Simulation summary

- Ge4STe3 (Cm), neutral F interstitial, 32-atom cell, from the pure elements: DFT-r2SCAN formation enthalpy -2.4 eV
- Ti3Co3GeSi2 (P31m), neutral Ge-on-Si antisite, 27-atom cell, from the pure elements: DFT-PBE formation enthalpy 0.5 eV
- GaIn$_{5}$Se$_{4}$Te$_{2}$ (P3m1, No. 156), neutral Se-on-Te antisite defect (site 2 of 2), vs. pure elements, 36 atoms/cell: PET-OMat-S+D3(BJ) (machine-learned potential) formation enthalpy -0.6 eV
- ordered Ga$_{0.5}$Al$_{1.5}$O$_{3}$ (R3, No. 146), neutral missing Ga atom, vs. pure elements, 40 atoms/cell: DFT (LDA) (remark: doubtful: it includes the strain energy of another functional's geometry) formation enthalpy 9.5 eV
- FePTe$_{3}$, neutral missing P atom in a sheet, vs. pure elements, 30 atoms/cell: DFT-r2SCAN (remark: doubtful: it includes the strain energy of another functional's geometry) formation enthalpy 0.1 eV
- rock-salt HfN (Fm-3m), neutral N vacancy, 32-atom cell, Hf-rich: DFT-PBE (remark: doubtful) formation enthalpy -0.4 eV
- Mo$_{4}$S$_{2}$Se$_{3}$Te$_{3}$ (P3m1, No. 156), neutral missing S atom (site 2 of 2), vs. pure elements, 36 atoms/cell: DFT (LDA) (remark: doubtful: it includes the strain energy of another functional's geometry) formation enthalpy 3.8 eV
- Ta2O5 (Cm), neutral O vacancy (site 11 of 11), 42-atom cell, Ta-rich: DFT-PBEsol formation enthalpy 0.6 eV
- lautite (AsCuS), neutral As interstitial, vs. pure elements, 24 atoms/cell: PET-MAD-S 1.6 (machine-learned potential) formation enthalpy 2.2 eV
- Ag$_{2}$MgS$_{4}$Si (I$\bar{4}$, No. 82), neutral missing Mg atom, vs. pure elements, 32 atoms/cell: DFT-PBE (remark: doubtful: it includes the strain energy of another functional's geometry) formation enthalpy 3.8 eV
- rock salt CV (Fm$\bar{3}$m, No. 225), neutral O interstitial defect, 32-atom simulation cell, C-rich chemical potentials: DFT-PBE (remark: doubtful: it includes the strain energy of another functional's geometry) formation enthalpy 3.2 eV
- GeSi14C (P3m1), neutral Si vacancy (site 2 of 14), 48-atom cell, from the pure elements: SevenNet-l3i5 (machine-learned potential) formation enthalpy 2.0 eV